Formula  Space group  System  Functional  Computed direct band gap [eV]  measured
monoclinic Ga2S3  Cc  +6.75% shear strain between [100] and [010]  PBE  1.578  unstrained Ga2S3 (Cc): band gap 3.2 eV
MoAsBr  R3m  at 2 GPa  GW (G₀W₀@PBE)  1.141  -